transition-state theory on r2SCAN+rVV10 predicts that the reaction MoCl5 → MoCl4* + Cl* at a full inhibitor layer of bis(dimethylamino)dimethylsilane (bound by SiMe2(NMe2)2 + 2 H* → SiC4H13N* + C2H7N; 2.0 per nm²) on native oxide of tungsten, modeled as amorphous WO3 with 4.1 OH per nm² (1.46 nm² cell, gas at 10 Pa) (remark: not checked against measurements; a product has no bond to the surface, and might desorb; from a constrained structure, not a true saddle; one patch of a glass that a learned potential made; other bonds change too; the product can fall back, so it assumes a further step that takes 1 s; the reference layer relaxed to a lower form; with estimated vibrations) has a log10 of the net rate per site in s⁻¹, ignoring competing reactions (250 °C) of -3.0, a log10 of the net rate per site in s⁻¹, ignoring competing reactions (400 °C) of -5.3 and a log10 of the net rate per site in s⁻¹, ignoring competing reactions (550 °C) of -6.8.